DFT results

compound; symmetry; system; theory; remark; result
RbZnBr3; #194; (10-10) face, 19.1 Å film; GGA-PBEsol; -; ionization potential (IP) 5.64 eV
chalcopyrite CdGeP2; I-42d; Au substituting for Cd, 1 in 8; PBEsol+D3; doubtful: it includes the strain energy of another functional's geometry; substitution energy E_sub 0.85 eV
GeSi2C2Sn; P3m1; (11-20) surface, 7.0 Å film; PBE+D3(BJ); -; ionization potential (IP) 4.46 eV
SrTe (strontium telluride); -; (110) surface slab, about 9 Å thick, with Ba for the outermost Sr; GGA-PBE; -; ionization potential (IP) 3.90 eV
MoGeSi; #107; neutral antisite Ge on the Mo sublattice (Ge_Mo), 27-atom cell, from the pure elements; GGA-PBE; -; defect formation enthalpy ΔH_f 4.52 eV
ordered HgSe0.5Te0.5; #156; neutral antisite Hg on the Te sublattice (Hg_Te), 36-atom cell, from the pure elements; GGA-PBE; doubtful: it includes the strain energy of another functional's geometry; defect formation enthalpy ΔH_f 1.17 eV
Ru3Pd; Pm-3m; -; PET-OMAD-S (machine-learned potential); -; atomic volume 13.6 Å³/atom
GeSi2N4; #6; O on the N site (O_N) (site 5 of 8), 1 in 16; GGA-PBEsol; -; "cell length a 7.812 Å; lattice constant b 2.961 Å; c lattice constant 7.835 Å; average nearest-neighbor distance at the 3-coordinate dopant site 1.881 Å; relative variation of the volume per atom 1.229 %"